Calculated properties

## gaseous Pb(NEtMe)2
PBE0-D3(BJ) results
molecular dipole moment: 0.73 D
E_HOMO: -5.46 eV
theoretical E_gap (HOMO-LUMO): 3.93 eV
vibrational zero-point energy: 574.8 kJ/mol
standard molar entropy at 298 K: 486 J/(mol K)
harmonic ν̃ of the most intense IR band: 2961 1/cm

## gaseous Fe(mmp)3, mmp: 1-methoxy-2-methyl-2-propoxo
PBE0-D3(BJ) results
molecular dipole moment: 1.48 D
E_HOMO: -6.29 eV
theoretical E_gap (HOMO-LUMO): 4.69 eV
vibrational zero-point energy: 1254.9 kJ/mol
standard molar entropy at 298 K: 765 J/(mol K)
harmonic ν̃ of the most intense IR band: 1212 1/cm